First-principles data

Task: estimate the harmonic transition-state theory on r2SCAN+rVV10//rev-vdW-DF2 result for CH₂CHCC* → CHCHCC* + H* on Al/Ru-terminated RuAl(110) (remark: the same calculation in rev-vdW-DF2 missed its lab check on barriers; the slab's lower magnetic state isn't used).
Answer: log10(kf/s⁻¹) at 200 °C 11.8, log10(kf/s⁻¹) at 300 °C 12.1, log10(kf/s⁻¹) at 400 °C 12.3 and log10 kb (s⁻¹ per site, unit coverages) at 300 °C 7.7

Q: What does harmonic transition-state theory on r2SCAN+rVV10//rev-vdW-DF2 give for the bond scission of adsorbed CH₂CH(O)CCH that gives CHCCH(CH)O* and H* on iridium (100) (remark: the same calculation in rev-vdW-DF2 missed its lab check on barriers)?
A: The log10(kf/s⁻¹) at 200 °C is 9.8, the log10(kf/s⁻¹) at 300 °C is 10.4, the log10(kf/s⁻¹) at 400 °C is 10.9 and the log10 kb (s⁻¹ per site, unit coverages) at 300 °C is 6.8.

Task: estimate the harmonic transition-state theory on optB88-vdW//rev-vdW-DF2 result for the formation of Mo(PF₃)₄* and NH₃* from Mo(NH₃)(PF₃)₄* on the Mo/N-terminated (001) facet of β-phase Mo₂N (remark: the same calculation in rev-vdW-DF2 missed its lab check on barriers; further bonds break past the saddle).
Answer: log10(kf/s⁻¹) at 200 °C 8.5, log10(kf/s⁻¹) at 300 °C 9.3 and log10(kf/s⁻¹) at 400 °C 9.8

Q: What does harmonic transition-state theory on optB88-vdW//rev-vdW-DF2 give for the detachment of the chd ligand from Ru in adsorbed Ru(chd), leaving both Ru and chd adsorbed on Ru(10-11) (chd: 1,3-cyclohexadiene) (remark: the same calculation in rev-vdW-DF2 missed its lab check on barriers; an adsorbate's ring lies on the surface, and has nearly left its metal; DFT didn't follow the whole path)?
A: The log10(kf/s⁻¹) at 200 °C is -0.3, the log10(kf/s⁻¹) at 300 °C is 2.0 and the log10(kf/s⁻¹) at 400 °C is 3.6.

Q: What does harmonic transition-state theory on r2SCAN+rVV10//rev-vdW-DF2 give for acac* → CH₃C(O)CHC(CH₂)O* + H* on the Rh(100) surface (acac: acetylacetonate) (remark: the same calculation in rev-vdW-DF2 missed its lab check on barriers)?
A: The log10(kf/s⁻¹) at 200 °C is 11.2, the log10(kf/s⁻¹) at 300 °C is 11.3, the log10(kf/s⁻¹) at 400 °C is 11.4 and the log10 kb (s⁻¹ per site, unit coverages) at 300 °C is 6.0.

Q: What does harmonic transition-state theory on r2SCAN+rVV10//rev-vdW-DF2 give for the reaction AlH(CH3)2* → Al(CH3)2* + H* on Al-terminated γ-TiAl(110) precovered with 8.8 Cl per nm² (periodic surface cell of 1.37 square nanometres) (remark: the same calculation in rev-vdW-DF2 missed its lab check on clean surfaces' barriers; the surface itself rearranges; the layer rearranges into a lower form than its reference; it may split as it lands; the layer has a lower arrangement that the search missed; counts from the reactant's rearranged layer; the top may be too high, as its layer is in a higher form than the reactant's; the search may have missed a lower arrangement of the layer; may include a further rebuilding of the surface; the layer is metastable; the slab's lower magnetic state isn't used)?
A: The log10(kf/s⁻¹) at 200 °C is 6.0, the log10(kf/s⁻¹) at 300 °C is 7.2 and the log10(kf/s⁻¹) at 400 °C is 8.0.

Q: What does harmonic transition-state theory on r2SCAN+rVV10//rev-vdW-DF2 give for the reaction N2H4* → NH2NH* + H* on Mo(110) precovered with 2.3 (EtCp) per nm² (1.75 nm² cell) (remark: the same calculation in rev-vdW-DF2 missed its lab check on clean surfaces' barriers)?
A: The log10(kf/s⁻¹) at 200 °C is 9.4, the log10(kf/s⁻¹) at 300 °C is 10.0, the log10(kf/s⁻¹) at 400 °C is 10.5 and the log10 kb (s⁻¹ per site, unit coverages) at 300 °C is -3.3.

Task: estimate the harmonic transition-state theory on optB88-vdW//rev-vdW-DF2 result for dissociation of adsorbed cyclo[CCH(O)CHCHCH] into cyclo[C(O)CCHCHCH]* and H* on Cu(111) (remark: the same calculation in rev-vdW-DF2 missed its lab check on barriers).
Answer: log10(kf/s⁻¹) at 200 °C 9.2, log10(kf/s⁻¹) at 300 °C 10.0, log10(kf/s⁻¹) at 400 °C 10.5 and log10 kb (s⁻¹ per site, unit coverages) at 300 °C 7.9

Task: estimate the harmonic transition-state theory on optB88-vdW//rev-vdW-DF2 result for the dissociation of adsorbed NbCl₅ into adsorbed NbCl₄ and Cl on the I-covered, Si-terminated NbSi₂(10-12) surface (5.2 I nm⁻²) (periodic surface cell of 1.53 square nanometres) (remark: the same calculation in rev-vdW-DF2 missed its lab check on clean surfaces' barriers; only an estimate, as no saddle converged; may be too fast, as any rise to the separated fragments isn't counted).
Answer: log10(kf/s⁻¹) at 200 °C 9.0, log10(kf/s⁻¹) at 300 °C 9.4 and log10(kf/s⁻¹) at 400 °C 9.7

Q: What does harmonic transition-state theory on optB88-vdW//rev-vdW-DF2 give for the formation of SiClI* and an adsorbed iodine atom from SiClI₂* on silicon-terminated C49-type TiSi₂(021) (Miller indices for a < c < b) (remark: the same calculation in rev-vdW-DF2 missed its lab check on barriers; the surface itself rearranges; an adsorbate has partly split; further bonds break past the saddle)?
A: The log10(kf/s⁻¹) at 200 °C is 11.6, the log10(kf/s⁻¹) at 300 °C is 11.7 and the log10(kf/s⁻¹) at 400 °C is 11.8.

Q: What does harmonic transition-state theory on r2SCAN+rVV10//rev-vdW-DF2 give for surface dissociation of Al(C₂H₅)(acac)* into Al(C₂H₅)* and acac* on Al-terminated NiAl(100) (acac: acetylacetonate) (remark: the same calculation in rev-vdW-DF2 missed its lab check on barriers; the saddle has no imaginary mode on a rigid slab)?
A: The log10(kf/s⁻¹) at 200 °C is 1.6, the log10(kf/s⁻¹) at 300 °C is 3.8, the log10(kf/s⁻¹) at 400 °C is 5.2 and the log10 kb (s⁻¹ per site, unit coverages) at 300 °C is 5.7.

Q: What does harmonic transition-state theory on r2SCAN+rVV10//rev-vdW-DF2 give for the dissociation of adsorbed CpH into adsorbed Cp and H on Si/Ti-terminated Ti₅Si₃(0001) (remark: the same calculation in rev-vdW-DF2 missed its lab check on barriers; run without spin, with rev-vdW-DF2's change with spin added; the program warned about an electronic state)?
A: The log10(kf/s⁻¹) at 200 °C is 7.9, the log10(kf/s⁻¹) at 300 °C is 8.8, the log10(kf/s⁻¹) at 400 °C is 9.5, the log10 kb (s⁻¹ per site, unit coverages) at 300 °C is -4.3 and the log10 of the reaction probability per incident gas molecule at 300 °C is 0.0.

Task: estimate the harmonic transition-state theory on RPBE//rev-vdW-DF2 result for SiH₃N(CH₃)₂* dissociating to SiH₂N(CH₃)₂* + H* on Ni/Si-terminated NiSi(111) at 1.9 acac/nm² (1.54 nm² cell, acac: acetylacetonate) (remark: an adsorbed state may be short-lived; the saddle has no imaginary mode on a rigid slab; may be too fast, as any rise to the separated fragments isn't counted; the reactant is unbound in this method, so this means little).
Answer: log10(kf/s⁻¹) at 200 °C 7.1, log10(kf/s⁻¹) at 300 °C 8.0 and log10(kf/s⁻¹) at 400 °C 8.6

Q: What does harmonic transition-state theory on r2SCAN+rVV10//rev-vdW-DF2 give for H transfer to the surface (Si₂H₆* → SiH₃SiH₂* + H*) on the Si-terminated (112) slab of tetragonal MoSi₂ with a preadsorbed I layer of 5.6 atoms nm⁻² (periodic surface cell of 1.24 square nanometres) (remark: the same calculation in rev-vdW-DF2 missed its lab check on clean surfaces' barriers; the surface itself rearranges; the barrier may be far too high, as the path may not begin at the reactant's lowest pose; the layer rearranges into a higher form than its reference, and a lower one may exist; the search may have missed a lower arrangement of the layer)?
A: The log10(kf/s⁻¹) at 200 °C is 4.1, the log10(kf/s⁻¹) at 300 °C is 5.3 and the log10(kf/s⁻¹) at 400 °C is 6.1.

Q: What does harmonic transition-state theory on RPBE//rev-vdW-DF2 give for dissociation of adsorbed SiH₂I₂ into SiHI₂* and H* on Si-terminated Mo₃Si(110) bearing 3.7 PF₃ per nm² (periodic surface cell of 1.35 square nanometres) (remark: the layer rearranges into a higher form than its reference, and a lower one may exist; the saddle is mainly another motion than the bond's breaking; the reactant is unbound in this method, so this means little)?
A: The log10(kf/s⁻¹) at 200 °C is 12.4, the log10(kf/s⁻¹) at 300 °C is 12.4 and the log10(kf/s⁻¹) at 400 °C is 12.4.

Task: estimate the harmonic transition-state theory on optB88-vdW//rev-vdW-DF2 result for the reaction Rh(CH2CHCH2)* → Rh* + CH2CHCH2* on Si-terminated MnP-type RhSi(011) (axes b < a < c) precovered with 15.2 Si per nm² (1.58 nm² cell) (remark: the same calculation in rev-vdW-DF2 missed its lab check on clean surfaces' barriers; the saddle has no imaginary mode on a rigid slab; the surface itself rearranges).
Answer: log10(kf/s⁻¹) at 200 °C 8.9, log10(kf/s⁻¹) at 300 °C 9.6, log10(kf/s⁻¹) at 400 °C 10.2 and log10 kb (s⁻¹ per site, unit coverages) at 300 °C 9.9